Computed values

Compound & Symmetry & System & Functional & Remark & Result \\
\hline
exit-channel complex of the gas-phase In(CH$_3$)$_3$ + NH$_2$ → In(CH$_2$)(CH$_3$)$_2$ + NH$_3$ abstraction & - & total electron spin 1/2 & r2SCAN-D4//ωB97X-D3(BJ) & not checked against measurements & H − H(separated reactants) at 298 K -89.7 kJ/mol \\
amorphous In-Ga-Zn-O (In:Ga:Zn = 1:1:4) & - & O atom (bonded to 3 In and 1 Zn; 3.25 Å from the defect) at an O vacancy with one H 3.0 Å away (charge -1; as H on metal; the missing O was bonded to 1 In and 2 Zn; the metals nearest to the vacant site are In at 1.5 Å, Zn at 1.7 Å, Zn at 2.6 Å, Ga at 3.1 Å and Zn at 3.1 Å) & r²SCAN & such values missed their lab check; a learned potential made the glass; metals trap two of the electrons, and in HSE06 such forms are almost never as stable as charge +1 & C_Q(¹⁷O) 2.13 MHz; η$_Q$ 0.23 \\
Al$_3$O$_3$N glass & - & reaction Al-N + H2 → Al-H + H-N of one molecule with one Al-N bond, single typical site, bond length 1.89 Å, target Al coordination: 1 O and 3 N, leaving N coordination: 4 Al, angles to the bond at N: 82°, 88°, 114° & PBE0-D3(BJ) on r2SCAN+rVV10 geometries & a learned potential made the glass; the attacked bond doesn't fully break & calculated band gap E$_g$ at Γ for the transition structure 5.36 eV; calculated Γ-point electronic gap of the cell in the reaction's final state 5.36 eV \\
c-boron nitride & - & vacancy–C complex (V$_\text{N}$–C$_\text{N}$), charge -1, spin 1/2, about Cs symmetry, nucleus: B with 2 N at 1.53 to 1.54 Å and 1 C at 1.56 Å, 2.53 Å from the atom with the most spin & r2SCAN on HSE06 geometries & - & nuclear quadrupole coupling constant of ¹¹B 2.40 MHz; Voronoi atomic spin population ρ 0.123 electrons \\
alpha-Al2O3 & R-3c & vanadium (V, which isn't a vacancy) on Al's site, charge -1, spin 3/2, about C3 symmetry, nucleus: O with 3 Al at 1.80 to 1.92 Å and 1 V at 2.03 Å, 2.03 Å from the atom with the most spin, mean of 3 alike & r2SCAN on HSE06 geometries & in a test radical the isotropic part was over 25% off the all-electron value & Fermi contact hyperfine coupling a$_{iso}$ of ¹⁷O -0.43 MHz; ¹⁷O dipolar hyperfine coupling T (A∥ = a$_{iso}$ + 2T) 0.79 MHz \\
HfO$_2$(001) (monoclinic, aminated, 3.8 bridging NH$_2$ + 3.8 bridging OH per nm²) & - & As atom (bonded to 3 H, and to Hf of the surface) of intact adsorbed AsH3, coverage 0.95 × 10¹⁴ cm⁻² & r2SCAN ΔSCF on r2SCAN+rVV10 geometries & not checked against measurements; the surface is metastable, as it has a lower form & E$_B$(As 3d5/2) − E$_B$(As 3d5/2 of As bonded to 3 H in gas-phase AsH$_3$) -1.09 eV; initial-state As 3d5/2 chemical shift referenced to As bonded to 3 H atoms in the free AsH$_3$ molecule 0.47 eV; screening term in ΔE$_B$(As 3d5/2) relative to As bound to 3 H in AsH$_3$(g) -1.56 eV \\
CNH$_2$(ads) → NH$_2$(ads) + C(ads) on tetragonal MoSi$_2$(110) with mixed Mo–Si termination & - & - & r2SCAN+rVV10//rev-vdW-DF2 & not checked against measurements & reaction energy with each species adsorbed separately -0.30 eV \\
W(NH$_2$)Cl$_5$ + NH$_3$ → W(NH$_2$)$_2$Cl$_4$ + HCl (gas-phase protonolysis) & - & - & CCSD(T)//ωB97X-D3(BJ) & the same calculation in ωB97M-V missed its lab check on transition metals' reaction enthalpies & ΔH$_{rxn}$ at 298 K -17.7 kJ/mol \\
CH$_3$NH$_2$* → CH$_3$* + NH$_2$* on Si/Ti-terminated Ti$_5$Si$_3$(0001) & - & - & r2SCAN+rVV10//rev-vdW-DF2 & not checked against measurements; run without spin, with rev-vdW-DF2's change with spin added; the program warned about an electronic state & reaction energy with each species adsorbed separately -2.08 eV \\
zinc-blende gallium monoarsenide & #216 & interstitial Ca (Ca$_\text{i}$) diffusion, path: the lowest for long-range travel, charge +2 & r²SCAN & this method missed its lab check & activation energy for migration under hydrostatic strain, volume change -1.5% 1.539 eV; activation energy for migration under hydrostatic strain, volume change +1.5% 1.441 eV; minimum hopping barrier among orientations at ε$_{biaxial}$ = -2% in the (001) plane 1.553 eV; minimum hopping barrier among orientations at ε$_{biaxial}$ = +2% in the (001) plane 1.405 eV; diffusion barrier for the most favourable orientation under uniaxial [110] loading, strain -1% 1.459 eV; diffusion barrier for the most favourable orientation under uniaxial [110] loading, strain +1% 1.424 eV \\
N_i point defect near the interface of a-SiO$_2$ on a-InGaZnO$_4$ & - & 1.8 Å into the amorphous InGaZnO4 from interface 2, bonded to 1 Ga + 2 O at charge +3, bonded to 1 In + 1 O + 1 Si + 1 Zn at charge -1 & HISS & one site in one model; not converged with the cell's size; the same calculation in HSE06 missed its lab check & Fermi level above the amorphous InGaZnO$_4$ VBM at which charge states +3 and +2 have equal formation energy 1.49 eV; Fermi level above the amorphous InGaZnO$_4$ VBM at which charge states +2 and +1 have equal formation energy 2.19 eV \\
the reactant complex of the gas-phase silylation ReCl5 + SiH2Cl2 → Re(SiHCl2)Cl4 + HCl & - & triplet & ωB97X-V & - & Re-Cl bond length (bond that breaks during the reaction) 2.31 Å; Mayer bond order (MBO) of the Re–Cl bond cleaved during the reaction 0.98; H-Si bond length (bond that breaks during the reaction) 1.47 Å; Mayer bond order (MBO) of the H–Si bond cleaved during the reaction 0.94; Re-Si bond distance (bond that forms during the reaction) 4.91 Å; Re-Si Mayer bond order (bond formed by the reaction) 0.00 \\
reaction Cu(hfac)(cod)* → Cu(CF3C(O)CC(CF3)O)(cod)* + H* on Al-terminated θ-CuAl2(001) precovered with 1.6 hfac per nm² & - & 1.83 nm² cell, cod: 1,5-cyclooctadiene, hfac: hexafluoroacetylacetonate & harmonic transition-state theory on RPBE//rev-vdW-DF2 & the surface itself rearranges; the layer rearranges into a higher form than its reference, and a lower one may exist; an adsorbed state may be short-lived; it may split as it lands; may be too fast, as any rise to the separated fragments isn't counted; the reactant is unbound in this method, so this means little & log10(k$_f$/s⁻¹) at 200 °C -9.9; log10(k$_f$/s⁻¹) at 300 °C -5.8; log10(k$_f$/s⁻¹) at 400 °C -2.9 \\
rutile SnO2 & P42/mnm & Ir on Sn's site, charge +2, spin 1/2, about D2h symmetry, nucleus: Sn with 6 O at 2.05 to 2.08 Å, 5.87 Å from the atom with the most spin, mean of 4 alike & r2SCAN on HSE06 geometries & the isotropic part lacks core polarization & Fermi contact term of the ¹¹⁹Sn hyperfine interaction 6.61 MHz; anisotropic ¹¹⁹Sn hyperfine coupling constant b (A∥ = a + 2b) -0.84 MHz \\
Al$_2$SbAs & #115 & O interstitial (O$_\text{i}$), alloy with ordered site occupancies & r2SCAN+rVV10 with HSE06 band edges & not converged with the cell's size; a lower state may be missing; spin-orbit coupling matters here, and is left out; a charge may not be stable & donor level (+/0) above E$_v$ 0.09 eV; donor level (+/0) below E$_c$ 1.25 eV \\
a-Al$_2$O$_3$/a-In$_3$GaZn$_2$O$_8$ stack & - & O atom (bonded to 1 H at 0.97 Å and 3 Al at 1.91 to 1.99 Å; bonded to the added H; 4.6 Å into the amorphous Al2O3 from the interface) at interstitial H (charge +1; 3.6 Å into the amorphous Al2O3 from the interface) in a stack & PBEsol ΔSCF on HSE06 geometries & atoms' shifts narrowly missed their lab check; one small model of the interface; includes a wider rearrangement of the stack & change in the same atom's O 1s binding energy on introducing the defect 3.13 eV; O 1s initial-state shift referenced to the same atom without the defect 2.79 eV; contribution of final-state screening to the oxygen 1s XPS shift compared with the same atom without the defect 0.34 eV \\
β-trisilicon tetranitride & - & Pd dopant on a Si site (Pd$_\text{Si}$), charge 0, spin 1, about C1 symmetry, nucleus: Si with 4 N at 1.71 to 1.75 Å, 2.89 Å from the atom with the most spin & HSE & the ground state is unsure & Voronoi atomic spin population ρ 0.003 electrons; site-projected net spin of s character (PAW sphere) -0.001 electrons; spin-up minus spin-down p occupation in the atom's PAW sphere -0.002 electrons; d-orbital spin population in the atom's PAW sphere 0.003 electrons \\
CaF2 & Fm-3m & interstitial Au, in the growth that favours it most, with chemical potentials relative to the elements of 0 eV for Au & r2SCAN with HSE06 band edges & a lower state may be missing; not checked against measurements & formation energy (charge +1, Fermi level at VBM) 0.55 eV; formation energy (charge 0, Fermi level at VBM) 6.31 eV; defect formation energy at mid-gap 5.27 eV \\
polar orthorhombic (Pca21) ZrO$_2$ with Nd on 6.25% of the cation sites and compensating vacancies on 1.56% of the O sites & - & epitaxial constraint: polar phase (001), biaxial strain +2%, orientation of lowest energy for this phase, 1 SQS, Zr$_{30}$Nd$_2$O$_{63}$ & r2SCAN+rVV10 & - & Q$_{Bader}$(Nd), mean 2.21 e; Q$_{Bader}$(Zr), mean 2.68 e; Q$_{Bader}$(O), mean -1.35 e \\
Ag interstitial in hydrogenated amorphous silicon carbonitride (a-SiCN:H, 39 at.% H) & - & net charge +1, mean of the cells & DD-PBE0 on r2SCAN geometries & not checked against measurements; the glass is a bond-switching model & migration energy barrier to a distance of 10 Å, referenced to the lowest site 1.13 eV \\
amorphous InGaZnO4 of low density (5.24 g/cm³) & - & Ga atom (neighbours O at 1.83, 1.84 and 1.85 Å; H at 1.52 Å; nearest metal Ga at 2.97 Å; 1.52 Å from the defect) at an O vacancy with one H 3.1 Å away (charge -1; as H on metal; the missing O was bonded to 1 In, 2 Ga and 1 Zn; the metals nearest to the vacant site are Zn at 1.6 Å, In at 2.0 Å, Ga at 2.3 Å, In at 3.2 Å and Ga at 3.4 Å) & LAK on r2SCAN geometries & such values missed their lab check; a learned potential made the glass; it may ionize in a larger cell; metals trap two of the electrons, and in HSE06 such forms are almost never as stable as charge +1 & ⁷¹Ga quadrupolar coupling constant C_Q -21.5 MHz; η$_Q$ 0.56 \\
hydroxylated wurtzite ZnO(0001), with 5.6 bridging OH per nm² & - & ordered monolayer of the silanetriol C10H7F17O3Si (O-H* + R-Si(OH)3 → O-Si(OH)2R* + H2O, R = 1H,1H,2H,2H-perfluorodecyl), coverage 2.77 molecules nm⁻², 1 per surface cell & rev-vdW-DF2 & this kind of calculation missed its lab check; the polar slab has an unscreened field; the silanes aren't cross-linked; protons moved, so the layer isn't quite the equation's product; includes a rearrangement of the surface & film thickness from the topmost atom of the uncoated substrate to the topmost atom of the monolayer, ignoring hydrogen 12.0 Å \\
the gas-phase abstraction IrH(CO)4 + Cl → Ir(CO)4 + HCl & - & - & ωB97M-V//ωB97X-D3(BJ) & this method missed its lab check on activation energies; strong spin-orbit coupling is left out & activation enthalpy ΔH‡ at 298 K for the doublet pathway from isolated reactants -44.4 kJ/mol \\
HfO$_2$ + 9.38 at.% Sc + 9.38 at.% V (cation basis), orthorhombic Pbca, antipolar & - & cell and ions relaxed to zero stress, single Hf$_{26}$Sc$_3$V$_3$O$_{64}$ SQS cell & r2SCAN+rVV10 & - & average effective coordination number of Sc 6.7; mean Sc bond length 2.154 Å; average effective coordination number of Hf 6.8; mean Hf bond length 2.126 Å; average effective coordination number of V 5.2; mean V bond length 1.903 Å \\